compound & symmetry & theory & remark & excess enthalpy over a mechanical mixture of P4/mmm CoNiIn$_2$ and P4/mmm CoNiAl$_2$ [meV/atom] \\
\hline
Co$_2$Ni$_2$AlIn$_3$ & I4mm & revPBE & doubtful: it includes the strain energy of another functional's geometry & 48.58 \\
CoNiAlIn & I4/mmm & RPBE & doubtful: it includes the strain energy of another functional's geometry & 84.35 \\